Simulation summary

Ti4CuAl3 (P4/mmm) / EAM (force field) (remark: without LO-TO splitting) / highest Γ-point phonon frequency: 288 1/cm
Cd2RbCsP2 (P4mm) / PET-MAD-S 1.6 (machine-learned potential) (remark: without LO-TO splitting) / highest Γ-point phonon frequency: 238 1/cm
LaSbO4 (I4_1/a) / GGA-PBEsol (remark: without LO-TO splitting) / highest Γ-point phonon frequency: 709 1/cm
Rb2PdOSe (Imm2) / r²SCAN (remark: without LO-TO splitting) / highest Γ-point phonon frequency: 417 1/cm
CsCl-type ZnLu / GGA-PBEsol (remark: without LO-TO splitting) / highest Γ-point phonon frequency: 144 1/cm
YSbV2O8 (P2) / GGA-PBEsol (remark: without LO-TO splitting) / highest Γ-point phonon frequency: 915 1/cm
Pd2ScY (Fm-3m) / r²SCAN (remark: without LO-TO splitting) / highest Γ-point phonon frequency: 206 1/cm
PdRuAl2 (Fm-3m) / r²SCAN (remark: without LO-TO splitting) / highest Γ-point phonon frequency: 324 1/cm
ZrSnCl6 (R-3), same cell size and shape as SnZrBr6 / HSEsol (remark: without LO-TO splitting) / highest Γ-point phonon frequency: 329 1/cm
Pt4AuCuSn2 (Amm2) / SevenNet-l3i5 (machine-learned potential) (remark: without LO-TO splitting) / highest Γ-point phonon frequency: 179 1/cm
Cu3AuLi2 (P4/mmm), same cell size and shape as Pd2AuCu3 / MACE-MPA-0 (machine-learned potential) (remark: without LO-TO splitting) / highest Γ-point phonon frequency: 363 1/cm
YSeF (P6_3/mmc) / GGA-PBEsol (remark: without LO-TO splitting) / highest Γ-point phonon frequency: 345 1/cm